We ran HISS on Se(C) in cubic diamond (C) (total spin moment of 1 μB in the -1 charge state and 0 μB in the -2 charge state, with a metastable structure in the -1 charge state) and found that its mass-weighted lattice relaxation ΔQ between the -1 and -2 charge states is 2.00 amu^½ Å and its largest single-atom relaxation between charge states -1 and -2 is 0.32 angstrom.

When a vacancy of Zr in ZrSiO4 (I41/amd) (charge -1, spin 1/2, about C1 symmetry, nucleus: Zr with 8 O at 1.98 to 2.38 Å, 2.38 Å from the atom with the most spin) is calculated with HSE06 hybrid DFT (remark: this charge is never the stable one; the state is in doubt; the isotropic part lacks core polarization), the Zr-91 spin-dipolar hyperfine constant A_dip (A∥ = A_iso + 2A_dip) is 0.31 MHz.

When a Si dangling bond (backed by two Si and one Ge, a centre of the Pb family) near the interface of SiO2 on Si0.5Ge0.5(001) strained to Si (0.9 Å into the Si0.5Ge0.5 from interface 1, total charge 0, reaction: Si• + HF → Si-F + H) is calculated with HISS (remark: one path at one site in one model; the released atom ends up bonded, not free; an end point may not be fully relaxed; the path dips below its end; not checked against measurements), the final-state energy relative to the isolated neutral dangling bond and gas-phase HF is -0.15 eV.

We ran r2SCAN on HSE06 geometries on the F(O)–Lu(Hf) pair in monoclinic HfO₂ (charge -1, spin 1/2, on the O site with 3 Hf at a mean 2.08 Å, about C1 symmetry, nucleus: Hf with 7 O at 2.07 to 2.25 Å, 3.2 Å from the atom with the most spin) and found that its Voronoi atomic spin population ρ is 0.157 electrons.